Simulation summary

Calculations on F-decorated O vacancy near the interface of amorphous Al$_2$O$_3$ on amorphous InGaZnO$_4$ (0.2 Å into the amorphous InGaZnO4 from interface 1) with HSE06 (remark: one site in one model; a lower structure may be missing; not checked against measurements) yield a binding energy of F relative to a free F atom (positive if bound), Fermi level at the VBM of amorphous InGaZnO$_4$ of 2.61 eV, a F binding energy with E$_F$ at midgap of a-InGaZnO$_4$ (free-atom reference, positive = bound) of 3.93 eV and a F binding energy with E$_F$ at the conduction band edge of a-InGaZnO$_4$ (free-atom reference, positive = bound) of 5.24 eV.
With HSE06, we obtain for F-decorated O vacancy near the interface of amorphous SiO$_2$ on amorphous InGaZnO$_4$ (2.2 Å into the amorphous InGaZnO4 from interface 1) (remark: one site in one model; a lower structure may be missing; not checked against measurements) a binding energy of F relative to a free F atom (positive if bound), Fermi level at the VBM of amorphous InGaZnO$_4$ of 2.78 eV and a F binding energy with E$_F$ at midgap of a-InGaZnO$_4$ (free-atom reference, positive = bound) of 4.09 eV.